Calculated properties

compound, symmetry, method, bulk modulus [GPa]
Ta3Zn, Pm-3n, HSEsol, 194
Sn7Ge6Pb2Si, Pm, SevenNet-l3i5 (machine-learned potential), 47